| formula | space group | functional | nearest neighbours (Ge–O) [Å] | nearest neighbours (Ag–O) [Å] |
|---|---|---|---|---|
| Ag₂GeO₃ | P2₁2₁2₁ | r2SCAN | 1.73 | 2.14 |